Computed values

crystal  symmetry  theory  result
PbRuF$_{6}$  P$\bar{1}$, triclinic  r2SCAN  number of electrons in occupied 6s states per Pb atom 1.9; occupied Pb 6s band center relative to the valence band maximum -6.30 eV; number of electrons in occupied 6p states per Pb atom 0.6; occupied Pb 6p band center relative to the valence band maximum -5.60 eV; number of electrons in occupied 4d states per Ru atom 5.6; occupied Ru 4d band center relative to the valence band maximum -4.14 eV
Mg$_{2}$NiIn$_{2}$  Ibam, orthorhombic  r2SCAN  shortest Ni–In distance 2.63 Å; shortest Mg–Ni distance 2.65 Å
FrCuS  Cmcm, orthorhombic  r2SCAN  r2SCAN gap without SOC 1.71 eV
ZrRh4Al5  P4/mmm  r2SCAN  unscreened free-carrier plasma energy ħω_p 3.77 eV; minimum principal-axis bare plasma energy ħω_p,min 3.44 eV; lowest plasmon frequency 19.33 eV; quasi-static Q$_{LSPR}$ (−ε$_{1}$/ε$_{2}$) at 633 nm 0.21; solar absorptivity of the opaque material 43 %; visible light transmittance of a 10 nm film 30 %
Hf$_{6}$ZnAs$_{2}$  P$\bar{6}$2m, hexagonal  r2SCAN  unscreened plasma frequency 2.94 eV; v$_{F}$,rms 4.22 ×10⁵ m/s; ρλ 24.2 ×10⁻¹⁶ Ω m²; lowest free-carrier plasma energy 1.91 eV; largest intraband plasma frequency 4.31 eV; best-axis ρλ 11.2 ×10⁻¹⁶ Ω m²
La$_{2}$ScAg$_{3}$Sn$_{4}$  P$\bar{4}$m2, tetragonal  r2SCAN  unscreened free-carrier plasma energy ħω_p 2.52 eV; minimum principal-axis bare plasma energy ħω_p,min 0.94 eV; lowest plasmon frequency 12.18 eV; solar absorptivity of the opaque material 46 %; visible light transmittance of a 10 nm film 22 %; width of the photon-energy range with hyperbolic dispersion 0.21 eV
SrAu2InGa  I-4m2  r2SCAN  formation energy -0.59 eV/atom
C$_{12}$H$_{14}$HgN$_{6}$S$_{2}$  P$\bar{1}$, triclinic  r2SCAN+rVV10  mean Hg Bader volume 23.3 Å3; mean C Bader volume 9.2 Å3; mean N Bader volume 16.6 Å3; mean H Bader volume 6.0 Å3; mean S Bader volume 26.6 Å3
Zr5Sn  P-62m  r2SCAN  reflectance at a wavelength of 450 nm 56 %; reflectance at a wavelength of 550 nm 57 %; reflectance at a wavelength of 633 nm 62 %; reflectance at a wavelength of 650 nm 62 %
BaMo(AsO4)2  P-3  r2SCAN+U  number of electrons in occupied 5p states per Ba atom 6.0; occupied Ba 5p band center relative to the valence band maximum -11.37 eV; number of electrons in occupied 4d states per Mo atom 3.7; occupied Mo 4d band center relative to the valence band maximum -3.53 eV; number of electrons in occupied 4s states per As atom 0.5; occupied As 4s band center relative to the valence band maximum -9.35 eV
Y2PtAu  Fm-3m  r2SCAN  σ$_{abs}$/V for a small spherical nanoparticle in water at λ = 400–700 nm 30 μm²/μm³; σ$_{abs}$/V for a small spherical nanoparticle in water at λ = 700–1350 nm 6.8 μm²/μm³
LaCo$_{6}$Ge$_{6}$  P6/mmm, hexagonal  r2SCAN  Co quadrupolar coupling magnitude 20.0 MHz; maximum cobalt nuclear quadrupole resonance (NQR) frequency 4.29 MHz